Simulation summary

1. Sr3Zn2Si2 (space group C2/m): r2SCAN meta-GGA partial DOS of Sr 4d states at EF per eV and Sr atom 0.56, partial DOS of Zn 3d states at EF per eV and Zn atom 0.007, partial DOS of Si 3p states at EF per eV and Si atom 0.43
2. Au4PdMn (space group #12): r2SCAN meta-GGA partial DOS of Mn 3d states at EF per eV and Mn atom 0.24, partial DOS of Pd 4d states at EF per eV and Pd atom 0.27, partial DOS of Au 5d states at EF per eV and Au atom 0.075
3. Sc3TaRu4 (space group I4/mmm): r2SCAN meta-GGA partial DOS of Sc 3d states at EF per eV and Sc atom 0.29, partial DOS of Ta 5d states at EF per eV and Ta atom 0.42, partial DOS of Ru 4d states at EF per eV and Ru atom 0.27
4. GaAuZr4N2 (space group #187): r2SCAN meta-GGA partial DOS of Zr 4d states at EF per eV and Zr atom 0.60, partial DOS of Au 5d states at EF per eV and Au atom 0.11, partial DOS of Ga 4s states at EF per eV and Ga atom 0.010, partial DOS of Ga 4p states at EF per eV and Ga atom 0.16, partial DOS of N 2p states at EF per eV and N atom 0.077
5. Sn3Mg2La2 (space group #12): r2SCAN meta-GGA partial DOS of La 5d states at EF per eV and La atom 0.44, partial DOS of La 4f states at EF per eV and La atom 0.11, partial DOS of Sn 5s states at EF per eV and Sn atom 0.012, partial DOS of Sn 5p states at EF per eV and Sn atom 0.64
6. CuSc4S2 (space group #63): r2SCAN meta-GGA partial DOS of Sc 3d states at EF per eV and Sc atom 0.60, partial DOS of Cu 3d states at EF per eV and Cu atom 0.085, partial DOS of S 3p states at EF per eV and S atom 0.035
7. Cu2Ca (space group #191): r2SCAN meta-GGA partial DOS of Ca 3d states at EF per eV and Ca atom 0.33, partial DOS of Cu 3d states at EF per eV and Cu atom 0.065
8. Bi2Sn9Ba3 (space group #71): r2SCAN meta-GGA partial DOS of Ba 5d states at EF per eV and Ba atom 0.30, partial DOS of Sn 5s states at EF per eV and Sn atom 0.082, partial DOS of Sn 5p states at EF per eV and Sn atom 0.37, partial DOS of Bi 6s states at EF per eV and Bi atom 0.027, partial DOS of Bi 6p states at EF per eV and Bi atom 0.39
9. IrCo2Hf3 (space group #65): r2SCAN meta-GGA partial DOS of Hf 5d states at EF per eV and Hf atom 0.56, partial DOS of Co 3d states at EF per eV and Co atom 0.16, partial DOS of Ir 5d states at EF per eV and Ir atom 0.32
10. Al3MgY6 (space group #11): r2SCAN meta-GGA partial DOS of Y 4d states at EF per eV and Y atom 1.01, partial DOS of Al 3p states at EF per eV and Al atom 0.36
11. BaAuSnTe3 (space group P21/m): r²SCAN+rVV10 partial DOS of Ba 5d states at EF per eV and Ba atom 0.15, partial DOS of Au 5d states at EF per eV and Au atom 0.14, partial DOS of Sn 5s states at EF per eV and Sn atom 0.38, partial DOS of Sn 5p states at EF per eV and Sn atom 0.041, partial DOS of Te 5s states at EF per eV and Te atom 0.007, partial DOS of Te 5p states at EF per eV and Te atom 0.43
12. IrPd5Te12 (space group #12): r²SCAN+rVV10 partial DOS of Pd 4d states at EF per eV and Pd atom 0.25, partial DOS of Ir 5d states at EF per eV and Ir atom 0.29, partial DOS of Te 5s states at EF per eV and Te atom 0.019, partial DOS of Te 5p states at EF per eV and Te atom 0.41
13. PdRhY2 (space group #26): r2SCAN meta-GGA partial DOS of Y 4d states at EF per eV and Y atom 0.67, partial DOS of Rh 4d states at EF per eV and Rh atom 0.29, partial DOS of Pd 4d states at EF per eV and Pd atom 0.095
14. Ru5NiSc2B2 (space group #127): r2SCAN meta-GGA partial DOS of Sc 3d states at EF per eV and Sc atom 0.29, partial DOS of Ni 3d states at EF per eV and Ni atom 0.97, partial DOS of Ru 4d states at EF per eV and Ru atom 1.11, partial DOS of B 2p states at EF per eV and B atom 0.20
15. Al3ScLa12 (space group #123): r2SCAN meta-GGA partial DOS of La 5d states at EF per eV and La atom 1.18, partial DOS of La 4f states at EF per eV and La atom 0.13, partial DOS of Sc 3d states at EF per eV and Sc atom 1.18, partial DOS of Al 3p states at EF per eV and Al atom 0.66
16. Nb3Au2 (space group I4/mmm): r2SCAN meta-GGA partial DOS of Nb 4d states at EF per eV and Nb atom 0.71, partial DOS of Au 5d states at EF per eV and Au atom 0.14